Computed values

AlGaSSe2 (Cc)
functional: B3LYP
remark: doubtful: it includes the strain energy of another functional's geometry
Ga2SSe2–Al2SSe2 mixing energy (I41md endmembers as reference): 2.187 meV per atom